The reaction Ru(EtCp)* + H2 → RuH(EtCp)* + H* (with that H on an atom that held the fragment) on hydroxylated monoclinic ZrO2(-111), with 4.5 bridging OH per nm², carrying the product of O-H* + Ru(EtCp)2 → O-Ru(EtCp)* + EtCpH (supercell area 1.33 nm², p_gas = 10 Pa) was studied in transition-state theory on rev-vdW-DF2//r2SCAN+rVV10 (remark: not checked against measurements; the precursor's own reaction is doubtful), where its log10 k_fwd (k_fwd in s⁻¹, adsorbed reactant) at 250 °C equals 8.1.

The reaction HfCp(NMe2)3 → Hf(C5H5)(NMe2)2* + NMe2* (HfCp(NMe2)3 = (cyclopentadienyl)tris(dimethylamido)hafnium) at a full inhibitor layer of butylphosphonic acid (bound by BuPO3H2 → PC4H10O3* + ½ H2; 5.4 per nm²) on clean Cu(111) (supercell area 1.48 nm², p_gas = 10 Pa) was studied in transition-state theory on optB88-vdW//r2SCAN+rVV10 (remark: not checked against measurements; a surface atom is drawn up, over an unknown barrier; from a constrained structure, not a true saddle; its electronic state is in doubt; the inhibitors move aside, over an unknown barrier; with estimated vibrations), where its log10 k_fwd (k_fwd in s⁻¹, adsorbed reactant) at 250 °C equals -23.1.